Relaxed structures from a DFT study of a Ge vacancy near the interface of HfO2/SiO2 on Si0.5Ge0.5(001) strained to Si

They can include metastable forms and reference structures, such as a clean host or a free molecule. Learned potentials proposed many of the starting structures, and made any amorphous part.

A periodic cell (Ge39H4Hf33O130Si82, charge -2), relaxed in r2SCAN:
288
Lattice="10.8885 0 0 0 10.8885 0 1.0953 -0.3708 38.3968" pbc="T T T"
O 8.267 8.111 0.024
Si 3.995 3.833 0.18
Si 9.425 9.249 0.156
Si 1.556 1.719 0.281
Si 1.933 7.033 0.259
Si 3.993 9.415 0.262
Si 7.441 1.781 0.446
Si 7.173 6.953 0.353
Si 9.069 3.589 0.457
Si 2.782 0.068 1.519
Si 0.157 8.078 1.457
Si 8.428 0.015 1.591
Si 5.595 2.715 1.556
Si 2.979 5.46 1.595
Ge 5.558 8.193 1.557
Ge 10.916 2.765 1.694
Si 8.257 5.39 1.69
Si 4.201 1.356 2.939
Ge 1.486 9.491 2.913
Ge 1.502 4.169 3.006
Si 9.708 6.764 2.959
Ge 6.969 9.573 2.975
Ge 9.696 1.293 3.139
Ge 6.874 4.064 3.078
Ge 4.269 6.807 3.06
Si 2.863 2.716 4.342
Si 8.334 8.138 4.331
Si 5.53 -0.001 4.377
Si 8.293 2.712 4.449
Si 11.001 5.464 4.438
Si 2.867 8.193 4.386
Ge 5.581 5.444 4.533
Ge 0.198 10.808 4.489
Ge 6.912 1.34 5.802
Ge 1.556 1.383 5.843
Ge 4.13 4.056 5.847
Si 9.656 4.075 5.824
Ge 1.51 6.821 5.796
Si 4.215 9.523 5.808
Ge 9.614 9.472 5.835
Ge 7.014 6.841 5.86
Si 2.896 -0.01 7.234
Si 8.286 -0.002 7.213
Si 10.989 2.707 7.219
Si 2.828 5.467 7.237
Si 5.559 8.167 7.221
Ge 5.545 2.702 7.253
Si 8.339 5.424 7.252
Ge 11.015 8.134 7.266
Si 9.629 1.343 8.609
Ge 1.475 4.079 8.621
Si 4.214 6.784 8.611
Ge 6.955 9.515 8.624
Ge 4.186 1.338 8.709
Ge 6.94 4.084 8.659
Ge 9.648 6.782 8.718
Ge 1.508 9.542 8.658
Si 10.935 -0.026 10.02
Si 8.282 2.661 10.033
Si 5.518 5.428 10.035
Si 2.892 8.142 10.014
Ge 5.632 -0.003 10.102
Si 2.851 2.78 10.06
Ge 11.007 5.388 10.142
Si 8.293 8.189 10.085
Ge 1.425 1.368 11.349
Ge 6.952 6.748 11.413
Si 4.27 4.024 11.482
Ge 9.475 4.089 11.502
Ge 1.55 6.829 11.479
Ge 4.227 9.486 11.466
Si 9.62 9.552 11.513
Ge 6.922 1.418 11.579
Si 2.859 0.073 12.708
Ge 10.882 2.655 12.827
Si 2.956 5.442 12.837
Si 10.984 8.152 12.839
Ge 5.641 8.108 12.919
Si 8.263 -0.01 12.994
Si 5.735 2.935 13.009
Si 7.986 5.277 12.961
Si 9.567 6.726 14.041
Si 4.262 1.341 14.088
Ge 1.49 4.063 14.065
Ge 1.548 9.562 14.077
Ge 4.374 6.638 14.403
Ge 9.498 1.421 14.484
Ge 6.988 9.473 14.496
Si 2.638 2.475 15.344
Si 10.815 5.258 15.341
Si 3.285 8.665 15.513
Si 4.994 10.416 15.469
Si 0.474 0.217 15.566
O 7.082 4.071 15.724
Si 6.163 5.453 15.717
Si 8.288 7.775 15.728
O 1.538 1.403 15.94
Si 8.454 3.191 15.956
O 9.758 4.194 16.087
O 7.147 6.681 16.137
H 0.671 5.989 16.398
O 3.137 3.266 16.699
H 5.202 -0.016 16.881
O 2.522 8.637 17.017
O 11.237 10.287 17.002
O 5.255 5.272 17.082
O 9.008 8.049 17.221
Si 1.338 9.34 17.879
Si 2.667 3.343 18.232
Si 7.995 2.74 18.254
O 1.157 3.972 18.385
O 10.077 5.891 18.377
O 6.535 3.436 18.546
Si 5.382 4.575 18.506
Si 9.846 7.489 18.487
O 11.284 8.222 18.583
O 2.727 1.854 18.852
O 9.36 3.415 18.93
O 3.876 4.154 18.981
Si 10.608 4.481 18.978
O 7.733 1.341 19.062
O 2.042 10.197 19.076
O 5.953 5.597 19.649
Si 2.127 0.737 19.819
O 9.053 7.757 19.934
O 0.622 1.262 20.187
O 6.755 10.067 20.246
Si 7.625 0.554 20.462
O 10.864 4.752 20.558
O 9.185 0.241 20.847
Si 6.443 5.184 21.13
O 2.99 0.612 21.186
Si 10.469 1.038 21.369
O 7.899 4.557 21.424
Si 9.265 7.999 21.518
Hf 6.083 8.792 21.557
O 7.077 1.277 21.814
O 5.356 4.146 21.788
O 6.435 6.657 21.848
O 10.427 8.961 21.917
O 3.335 5.771 21.985
Hf 9.802 4.48 22.114
O 10.124 2.428 22.217
O 4.235 8.246 22.226
O 7.916 8.57 22.346
O 9.398 6.594 22.392
O 2.885 3.172 22.491
Si 3.951 4.371 22.513
O 1.631 7.712 22.458
O 11.158 0.3 22.648
Si 3.092 7.197 22.686
O 5.516 10.26 22.833
Hf 3.175 1.056 23.083
Hf 0.769 9.246 23.427
O 11.352 4.838 23.468
Hf 7.648 6.635 23.629
O 2.666 9.969 23.592
Hf 6.644 0.892 23.729
O 4.952 1.956 23.84
O 1.644 1.842 24.069
O 6.531 5.013 24.147
O 3.906 4.598 24.177
Hf 10.497 1.558 24.257
O 8.463 1.995 24.265
O 8.923 4.88 24.271
O 3.415 7.209 24.361
O 5.955 7.618 24.38
Hf 4.533 9.204 24.398
Hf 1.902 3.852 24.492
Hf 10.488 6.053 25.04
O 11.528 7.847 24.968
O 10.693 10.619 25.038
O 8.787 7.466 25.095
O 6.283 10.195 25.15
Hf 7.566 3.615 25.318
Hf 5.103 5.938 25.303
O 3.767 0.368 25.362
O 11.044 3.091 25.574
O 6.635 1.701 25.8
O 1.435 5.502 25.788
Hf 4.598 2.213 25.988
O 2.773 3.029 26.22
O 5.649 4.028 26.261
Hf 2.223 7.34 26.316
O 3.778 8.8 26.314
O 6.753 6.297 26.65
O 3.819 6.044 26.824
O 8.662 9.782 26.816
O 9.843 6.016 26.919
Hf 6.882 -0.21 27.013
Hf 8.354 7.603 27.085
Hf 10.582 10.432 27.089
O 1.509 0.791 27.158
O 8.051 3.773 27.215
O 1.343 9.138 27.174
Hf 3.086 10.497 27.195
O 9.973 1.462 27.339
Hf 0.993 2.73 27.464
O 4.753 0.927 27.644
O 6.532 8.869 27.851
Hf 6.562 4.931 28.204
O 10.029 7.967 28.325
O 2.007 6.93 28.38
O 7.31 1.157 28.47
O 10.438 3.927 28.51
O 2.281 3.818 28.63
Hf 8.926 2.507 28.681
O 4.948 3.715 28.793
Hf 3.439 5.49 28.808
O 8.079 6.186 28.863
Hf 10.009 5.87 29.056
O 5.277 6.425 29.157
O 2.832 9.743 29.172
O 10.676 10.351 29.177
Hf 0.889 8.526 29.286
Hf 5.642 1.896 29.503
O 0.967 1.886 29.654
O 7.345 3.475 29.71
Hf 5.803 8.369 29.681
O 5.458 10.531 29.981
O 3.765 1.534 30.188
O 11.119 6.951 30.418
Hf 2.398 2.994 30.506
O 9.321 1.887 30.575
O 2.944 5.137 30.691
O 7.416 8.229 30.66
Hf 3.65 10.393 30.83
Hf 10.942 0.504 30.889
O 9.578 4.676 31.046
O 4.451 8.503 31.194
O 0.96 9.375 31.196
O 5.886 2.521 31.548
Hf 7.968 3.254 31.703
O 1.985 0.871 31.903
O 1.093 3.704 31.961
Si 7.747 8.412 32.232
Si 10.612 4.515 32.27
O 3.539 3.397 32.373
O 7.107 4.935 32.38
O 9.208 7.847 32.486
Hf 11.2 7.887 32.461
O 9.919 0.101 32.579
O 2.428 7.23 32.566
O 7.503 9.958 32.612
Si 4.867 2.616 32.826
Hf 2.55 5.199 32.772
O 7.843 1.709 32.92
O 11.269 5.829 32.929
O 6.54 7.597 33.049
O 3.241 9.851 33.006
Si 8.446 0.253 33.228
O 4.291 1.127 33.177
O 4.757 5.959 33.238
Si 2.777 0.489 33.299
Hf 4.087 7.967 33.27
O 9.791 3.593 33.362
Si 6.407 5.947 33.395
O 5.456 3.329 34.169
O 11.198 8.733 34.25
O 1.94 0.784 34.607
O 2.479 5.208 34.726
O 8.289 0.072 34.847
O 7.204 5.846 34.811
Si 10.001 3.436 35.035
O 3.448 7.618 35.12
O 11.526 2.882 35.367
O 8.795 2.512 35.543
O 9.272 7.465 35.547
O 3.498 2.532 35.624
O 9.659 4.92 35.557
Si 5.125 2.794 35.701
Si 10.767 8.142 35.69
O 6.209 1.561 35.8
Si 1.969 1.948 35.756
Si 8.504 6.057 35.786
Si 2.47 6.456 35.76
Si 7.823 1.241 35.868
O 11.845 6.979 36.007
O 10.822 9.198 36.946
O 5.447 3.773 36.96
O 1.866 1.239 37.201
O 2.872 5.882 37.219
O 7.886 5.954 37.276
O 8.15 0.779 37.362
H 5.694 9.595 37.412
H 10.623 3.606 37.502
O 3.969 7.929 38.212
O 3.895 2.361 38.377

A periodic cell (Ge39H4Hf33O130Si82, charge -1, net moment 1 μB), relaxed in r2SCAN:
288
Lattice="10.8885 0 0 0 10.8885 0 1.0953 -0.3708 38.3968" pbc="T T T"
O 8.275 8.106 0.039
Si 4.004 3.833 0.175
Si 9.43 9.247 0.15
Si 1.563 1.717 0.276
Si 7.178 6.947 0.349
Si 1.939 7.03 0.251
Si 4.001 9.414 0.254
Si 7.45 1.781 0.438
Si 9.079 3.588 0.451
Si 2.79 0.067 1.513
Si 0.165 8.077 1.45
Ge 5.564 8.192 1.55
Si 8.436 0.014 1.584
Si 5.607 2.716 1.554
Si 2.987 5.46 1.589
Ge 10.923 2.763 1.69
Si 8.264 5.385 1.687
Si 4.211 1.356 2.929
Si 9.716 6.761 2.949
Ge 1.495 9.489 2.905
Ge 1.51 4.168 2.997
Ge 6.975 9.572 2.964
Ge 9.704 1.291 3.131
Ge 6.884 4.063 3.079
Ge 4.275 6.808 3.052
Si 2.872 2.716 4.328
Si 8.341 8.136 4.317
Si 5.537 -0.003 4.364
Si 8.305 2.708 4.444
Si 11.007 5.462 4.426
Si 2.875 8.192 4.378
Ge 5.587 5.447 4.526
Ge 0.207 10.807 4.478
Ge 6.921 1.331 5.793
Ge 1.57 1.38 5.828
Ge 4.139 4.055 5.834
Si 9.669 4.073 5.816
Ge 1.516 6.818 5.784
Si 4.223 9.526 5.796
Ge 9.624 9.465 5.819
Ge 7.021 6.844 5.851
Si 2.903 -0.013 7.224
Si 8.298 -0.014 7.197
Ge 5.552 2.697 7.236
Si 11.009 2.704 7.205
Si 8.347 5.424 7.237
Si 2.835 5.467 7.221
Si 5.566 8.174 7.21
Ge 11.025 8.134 7.254
Si 9.655 1.325 8.579
Ge 1.493 4.077 8.611
Ge 6.946 4.08 8.634
Si 4.209 6.797 8.589
Ge 1.517 9.54 8.649
Ge 6.964 9.514 8.62
Ge 4.195 1.338 8.696
Ge 9.656 6.782 8.7
Si 10.951 -0.032 10.014
Si 8.306 2.646 9.978
Si 5.517 5.437 9.991
Si 2.897 8.146 10.013
Ge 5.627 -0.011 10.093
Si 2.858 2.769 10.055
Ge 11.028 5.398 10.117
Si 8.307 8.184 10.077
Ge 1.442 1.356 11.352
Ge 9.529 4.038 11.441
Ge 6.932 6.746 11.382
Ge 6.979 1.392 11.533
Si 4.26 4.07 11.452
Ge 1.554 6.828 11.477
Ge 4.24 9.478 11.474
Si 9.63 9.547 11.504
Si 2.889 0.082 12.716
Ge 10.895 2.634 12.832
Si 8.006 5.218 12.834
Si 10.966 8.132 12.833
Si 5.762 2.933 12.891
Si 2.948 5.45 12.852
Ge 5.649 8.093 12.926
Si 8.285 -0.018 12.995
Si 9.521 6.686 14.046
Si 4.299 1.382 14.116
Ge 1.479 4.063 14.07
Ge 1.541 9.562 14.077
Ge 4.361 6.65 14.417
Ge 9.49 1.427 14.496
Ge 6.993 9.471 14.487
Si 10.788 5.242 15.344
Si 2.643 2.496 15.359
Si 3.278 8.683 15.521
Si 5.011 10.425 15.475
Si 0.473 0.219 15.57
O 7.044 4.117 15.66
Si 8.262 7.769 15.737
Si 6.101 5.476 15.777
O 1.567 1.385 15.914
Si 8.399 3.204 15.961
O 9.718 4.187 16.073
O 7.096 6.703 16.147
H 0.633 5.996 16.389
O 3.12 3.282 16.717
H 5.237 -0.021 16.887
O 2.523 8.651 17.019
O 11.237 10.291 17
O 5.209 5.28 17.128
O 9.004 8.037 17.207
Si 1.331 9.342 17.889
Si 7.955 2.741 18.264
Si 2.635 3.338 18.252
O 1.124 3.964 18.377
O 10.056 5.884 18.367
O 6.491 3.43 18.534
Si 9.834 7.482 18.49
Si 5.342 4.57 18.552
O 11.277 8.208 18.561
O 2.7 1.84 18.842
O 9.329 3.413 18.905
O 3.836 4.148 19.013
Si 10.579 4.476 18.985
O 7.701 1.338 19.055
O 2.025 10.192 19.087
O 5.936 5.589 19.671
Si 2.112 0.733 19.836
O 9.043 7.762 19.925
O 0.609 1.261 20.196
O 6.738 10.065 20.243
Si 7.605 0.551 20.465
O 10.837 4.742 20.557
O 9.171 0.247 20.829
O 2.983 0.613 21.191
Si 6.439 5.185 21.155
Si 10.45 1.038 21.376
O 7.893 4.548 21.419
Si 9.258 8.003 21.516
Hf 6.074 8.798 21.573
O 7.065 1.277 21.814
O 5.352 4.142 21.802
O 6.438 6.662 21.855
O 10.432 8.957 21.896
O 3.335 5.77 21.986
Hf 9.79 4.48 22.135
O 10.11 2.429 22.219
O 4.227 8.246 22.221
O 7.916 8.583 22.347
O 9.384 6.596 22.384
O 2.882 3.17 22.498
Si 3.945 4.371 22.524
O 1.625 7.707 22.461
O 11.127 0.293 22.654
Si 3.088 7.196 22.688
O 5.498 10.271 22.84
Hf 3.173 1.055 23.096
Hf 0.759 9.241 23.427
O 11.35 4.841 23.47
Hf 7.647 6.649 23.643
O 2.653 9.967 23.593
Hf 6.636 0.896 23.738
O 4.946 1.962 23.851
O 1.635 1.836 24.066
O 6.531 5.023 24.146
O 3.898 4.603 24.183
Hf 10.489 1.553 24.268
O 8.456 1.997 24.265
O 8.921 4.884 24.27
O 3.414 7.213 24.363
O 5.951 7.629 24.381
Hf 4.523 9.209 24.407
Hf 1.895 3.849 24.497
O 11.526 7.843 24.969
O 10.688 10.614 25.043
Hf 10.487 6.051 25.052
O 8.792 7.471 25.103
O 6.28 10.2 25.151
Hf 7.56 3.619 25.322
Hf 5.101 5.942 25.306
O 3.762 0.366 25.358
O 11.041 3.092 25.576
O 6.633 1.702 25.805
O 1.435 5.499 25.793
Hf 4.598 2.214 26.001
O 2.77 3.023 26.218
O 5.646 4.028 26.256
Hf 2.221 7.339 26.319
O 3.775 8.801 26.318
O 6.754 6.294 26.65
O 3.818 6.045 26.826
O 8.658 9.78 26.821
O 9.84 6.012 26.926
Hf 6.88 -0.214 27.018
Hf 8.352 7.603 27.095
Hf 10.578 10.429 27.095
O 1.504 0.789 27.157
O 8.048 3.771 27.217
O 1.34 9.135 27.176
Hf 3.078 10.496 27.201
O 9.968 1.461 27.338
Hf 0.989 2.728 27.47
O 4.746 0.921 27.644
O 6.529 8.865 27.852
Hf 6.56 4.93 28.208
O 10.027 7.964 28.331
O 2.005 6.927 28.383
O 7.306 1.154 28.472
O 10.435 3.924 28.514
O 2.282 3.814 28.63
Hf 8.923 2.504 28.684
O 4.949 3.702 28.784
Hf 3.435 5.488 28.809
O 8.076 6.185 28.867
Hf 10.006 5.866 29.064
O 5.276 6.418 29.159
O 2.829 9.742 29.172
O 10.674 10.348 29.181
Hf 0.888 8.524 29.289
Hf 5.642 1.892 29.509
O 0.966 1.883 29.655
O 7.344 3.474 29.713
Hf 5.802 8.364 29.685
O 5.456 10.525 29.981
O 3.765 1.53 30.192
O 11.118 6.948 30.423
Hf 2.397 2.99 30.508
O 9.319 1.884 30.578
O 2.945 5.132 30.692
O 7.416 8.227 30.663
Hf 3.648 10.388 30.832
Hf 10.941 0.502 30.892
O 9.578 4.674 31.049
O 4.448 8.497 31.196
O 0.962 9.373 31.198
O 5.887 2.516 31.551
Hf 7.969 3.251 31.705
O 1.985 0.87 31.906
O 1.094 3.702 31.963
Si 7.746 8.411 32.235
Si 10.613 4.513 32.271
O 3.54 3.394 32.376
O 7.107 4.932 32.384
O 9.207 7.847 32.492
Hf 11.2 7.883 32.46
O 9.919 0.098 32.582
O 2.428 7.227 32.568
O 7.501 9.957 32.615
Si 4.867 2.613 32.828
Hf 2.551 5.196 32.772
O 7.845 1.708 32.928
O 11.269 5.826 32.933
O 3.242 9.848 33.008
O 6.539 7.595 33.052
Si 8.446 0.25 33.229
O 4.292 1.126 33.185
O 4.757 5.955 33.242
Si 2.778 0.486 33.3
Hf 4.088 7.964 33.269
O 9.793 3.59 33.365
Si 6.407 5.944 33.396
O 5.458 3.327 34.17
O 11.204 8.728 34.253
O 1.943 0.782 34.611
O 2.476 5.203 34.729
O 7.206 5.843 34.813
O 8.291 0.068 34.85
Si 10.003 3.434 35.034
O 3.449 7.615 35.123
O 11.527 2.879 35.375
O 3.501 2.532 35.635
O 8.8 2.51 35.552
O 9.662 4.916 35.563
O 9.275 7.462 35.556
Si 5.128 2.792 35.699
Si 10.771 8.137 35.689
O 6.212 1.56 35.808
Si 1.971 1.948 35.754
Si 8.506 6.053 35.782
Si 2.471 6.453 35.757
Si 7.825 1.239 35.866
O 11.848 6.978 36.022
O 10.823 9.196 36.947
O 5.452 3.772 36.961
O 1.871 1.239 37.204
O 2.878 5.877 37.219
O 7.89 5.95 37.278
O 8.15 0.777 37.364
H 5.704 9.596 37.408
H 10.641 3.619 37.505
O 3.974 7.929 38.215
O 3.906 2.358 38.391

A periodic cell (Ge39H4Hf33O130Si82, charge -4), relaxed in r2SCAN:
288
Lattice="10.8885 0 0 0 10.8885 0 1.0953 -0.3708 38.3968" pbc="T T T"
O 2.854 2.713 0.037
O 8.312 8.091 0.084
Si 4.04 3.828 0.188
Si 1.977 7.016 0.249
Si 9.468 9.233 0.165
Si 1.603 1.701 0.296
Si 4.044 9.403 0.273
Si 7.483 1.766 0.448
Si 7.213 6.931 0.373
Si 9.118 3.575 0.47
Si 2.834 0.055 1.534
Si 0.209 8.065 1.46
Si 8.476 0.004 1.598
Si 5.648 2.711 1.57
Si 3.023 5.452 1.6
Ge 5.605 8.182 1.573
Ge 0.075 2.752 1.707
Si 8.307 5.371 1.71
Si 4.256 1.345 2.948
Ge 1.539 9.473 2.921
Ge 1.552 4.158 3.012
Si 9.763 6.752 2.967
Ge 7.019 9.564 2.983
Ge 9.746 1.278 3.145
Ge 6.929 4.047 3.101
Ge 4.313 6.795 3.068
Si 2.916 2.707 4.346
Si 8.387 8.128 4.335
Si 5.584 -0.014 4.387
Si 0.167 5.453 4.446
Si 2.919 8.18 4.398
Si 8.352 2.691 4.465
Ge 5.633 5.439 4.539
Ge 0.251 10.797 4.491
Ge 6.973 1.314 5.817
Ge 1.61 1.372 5.845
Ge 4.192 4.043 5.848
Si 9.715 4.064 5.833
Ge 1.57 6.803 5.807
Si 4.27 9.509 5.818
Ge 9.671 9.461 5.837
Ge 7.067 6.834 5.868
Si 2.951 -0.019 7.236
Si 8.344 -0.03 7.232
Si 11.055 2.702 7.228
Si 2.904 5.457 7.245
Si 5.616 8.158 7.239
Ge 5.609 2.691 7.252
Si 8.388 5.41 7.255
Ge 11.069 8.122 7.264
Si 9.682 1.342 8.606
Ge 1.563 4.067 8.625
Si 4.284 6.769 8.635
Ge 1.565 9.527 8.65
Ge 4.255 1.327 8.701
Ge 6.988 4.076 8.669
Ge 9.699 6.77 8.707
Ge 7.013 9.487 8.66
Si 10.994 -0.032 9.996
Si 8.333 2.658 10.037
Si 2.958 8.141 10.016
Ge 5.691 0 10.114
Si 2.949 2.774 10.069
Si 5.579 5.403 10.08
Ge 11.093 5.4 10.106
Si 8.339 8.127 10.121
Ge 1.527 1.336 11.305
Ge 9.609 4.068 11.449
Ge 7.016 6.668 11.513
Ge 1.614 6.827 11.471
Ge 4.311 9.463 11.473
Si 9.663 9.552 11.471
Ge 6.972 1.423 11.599
Si 4.338 4.016 11.555
Si 2.935 0.066 12.701
Ge 10.978 2.603 12.76
Si 11.049 8.197 12.786
Si 2.984 5.448 12.868
Si 8.329 -0.018 12.965
Si 8.211 5.208 13.022
Ge 5.689 8.082 12.959
Si 5.816 2.914 13.115
Ge 1.469 4.072 14.05
Si 9.646 6.838 14.044
Si 4.275 1.357 14.131
Ge 1.566 9.608 14.055
Ge 9.489 1.523 14.38
Ge 4.38 6.651 14.443
Ge 7.015 9.507 14.493
Si 10.786 5.298 15.316
Si 2.618 2.509 15.353
Si 8.115 3.645 15.371
Si 11.318 0.269 15.53
Si 3.276 8.695 15.516
Si 5.014 10.429 15.493
Si 6.261 5.372 15.699
Si 8.292 7.816 15.739
O 1.534 1.409 15.918
O 9.55 4.356 15.906
O 7.146 6.71 16.075
H 0.671 5.913 16.419
O 7.747 2.663 16.69
O 3.077 3.321 16.694
H 5.246 -0.025 16.903
O 11.188 10.281 16.918
O 2.48 8.653 16.983
O 5.393 5.157 17.082
O 8.983 8.087 17.223
Si 1.294 9.373 17.847
Si 2.575 3.407 18.229
Si 7.787 2.739 18.301
O 1.037 3.974 18.32
O 10.029 5.917 18.327
Si 9.812 7.511 18.505
O 11.253 8.25 18.548
Si 5.315 4.614 18.582
O 9.208 3.447 18.729
O 2.679 1.928 18.849
O 6.386 3.415 18.777
O 3.755 4.286 18.94
Si 10.474 4.471 18.922
O 7.673 1.3 19.023
O 2.006 10.274 18.982
O 5.866 5.682 19.675
Si 2.088 0.78 19.804
O 9.036 7.765 19.934
O 0.574 1.267 20.16
O 6.701 10.035 20.199
Si 7.591 0.495 20.425
O 10.699 4.672 20.5
O 9.166 0.192 20.753
O 2.962 0.619 21.139
Si 6.359 5.236 21.164
Si 10.417 1.005 21.342
O 7.814 4.574 21.373
Si 9.22 7.999 21.541
O 4.125 8.184 21.536
Hf 5.962 8.847 21.578
O 7.071 1.237 21.764
O 5.294 4.151 21.77
O 3.255 5.746 21.897
O 6.348 6.675 21.929
O 10.411 8.926 21.927
Hf 9.688 4.45 22.118
O 10.038 2.395 22.161
O 7.871 8.56 22.335
O 9.347 6.573 22.379
O 1.664 7.742 22.417
O 2.828 3.172 22.459
Si 3.877 4.385 22.483
Si 3.17 7.266 22.468
O 11.096 0.272 22.619
O 5.355 10.275 22.858
Hf 3.19 0.991 23.064
O 11.264 4.791 23.415
Hf 0.809 9.22 23.416
O 2.672 9.983 23.593
Hf 6.633 0.944 23.702
Hf 7.61 6.701 23.667
O 4.907 1.983 23.793
O 1.623 1.801 24.024
O 3.841 4.614 24.149
O 6.459 5.074 24.146
O 3.67 7.283 24.069
Hf 10.466 1.542 24.229
O 8.425 2.055 24.239
O 8.848 4.888 24.256
Hf 1.85 3.826 24.417
O 6.041 7.722 24.528
Hf 4.685 9.338 24.706
O 11.498 7.833 24.939
Hf 10.44 6.035 24.995
O 6.596 10.263 25.012
O 8.817 7.466 25.1
O 10.695 10.642 25.052
Hf 7.479 3.647 25.315
Hf 5.019 6.005 25.256
O 3.813 0.387 25.373
O 11.013 3.058 25.539
O 1.403 5.475 25.689
O 6.55 1.77 25.757
Hf 4.525 2.277 25.946
O 2.697 3.074 26.18
O 3.427 8.704 26.185
O 5.572 4.083 26.271
Hf 2.026 7.288 26.414
O 6.748 6.298 26.642
O 3.732 6.097 26.813
O 8.655 9.756 26.842
O 9.917 6.029 26.917
Hf 6.662 -0.243 26.984
Hf 8.36 7.643 27.095
Hf 10.523 10.434 27.084
O 1.578 0.783 27.219
O 8.01 3.764 27.206
Hf 3.173 10.424 27.21
O 1.208 9.095 27.272
O 10 1.476 27.354
Hf 0.985 2.692 27.424
O 4.715 1.141 27.665
O 6.698 8.76 27.915
Hf 6.544 4.973 28.179
O 7.276 1.149 28.45
O 1.852 6.826 28.436
O 9.966 7.925 28.42
O 10.415 3.898 28.524
Hf 8.877 2.484 28.649
O 2.275 3.772 28.639
O 4.917 3.802 28.846
Hf 3.422 5.462 28.796
O 8.087 6.12 28.879
Hf 10.021 5.85 29.046
O 5.23 6.462 29.141
O 2.813 9.668 29.194
O 10.614 10.347 29.22
Hf 11.707 8.531 29.319
Hf 5.614 1.926 29.426
O 0.95 1.872 29.723
O 7.309 3.462 29.706
Hf 5.83 8.37 29.66
O 5.426 10.492 29.899
O 3.776 1.513 30.24
Hf 2.397 2.968 30.509
O 11.065 6.948 30.499
O 9.27 1.871 30.578
O 2.922 5.139 30.698
O 7.402 8.184 30.722
Hf 3.643 10.365 30.813
Hf 10.905 0.506 30.897
O 9.564 4.635 31.104
O 4.486 8.511 31.245
O 0.934 9.378 31.238
O 5.88 2.522 31.563
Hf 7.938 3.236 31.666
O 1.989 0.856 31.939
O 1.103 3.699 31.986
Si 10.613 4.489 32.306
Si 7.731 8.421 32.275
O 3.54 3.4 32.401
O 7.126 4.935 32.416
Hf 11.182 7.865 32.454
O 9.907 0.117 32.625
O 2.426 7.225 32.583
O 9.192 7.88 32.58
O 7.476 9.976 32.633
Si 4.871 2.617 32.833
Hf 2.539 5.193 32.755
O 7.835 1.735 32.973
O 11.261 5.809 32.973
O 3.264 9.847 33.045
O 6.541 7.605 33.126
Si 8.429 0.268 33.24
O 4.298 1.145 33.249
Si 2.793 0.482 33.312
O 4.771 5.95 33.264
Hf 4.099 7.962 33.252
O 9.842 3.559 33.43
Si 6.418 5.944 33.42
O 5.462 3.332 34.191
O 11.233 8.705 34.283
O 1.968 0.776 34.642
O 2.486 5.196 34.736
O 7.223 5.83 34.848
O 8.279 0.065 34.87
Si 10.031 3.419 35.072
O 3.467 7.617 35.145
O 11.55 2.866 35.451
O 8.835 2.495 35.62
O 9.68 4.895 35.623
O 9.301 7.444 35.608
O 3.519 2.535 35.694
Si 5.143 2.8 35.708
Si 10.803 8.115 35.704
Si 1.998 1.932 35.781
Si 8.525 6.036 35.805
Si 2.499 6.447 35.752
Si 7.838 1.235 35.886
O 6.228 1.572 35.852
O 11.877 6.963 36.078
O 5.472 3.777 36.982
O 10.847 9.183 36.97
O 1.912 1.211 37.236
O 2.922 5.867 37.224
O 7.909 5.941 37.311
O 8.157 0.753 37.39
H 5.75 9.584 37.43
H 10.694 3.625 37.538
O 4.018 7.919 38.241
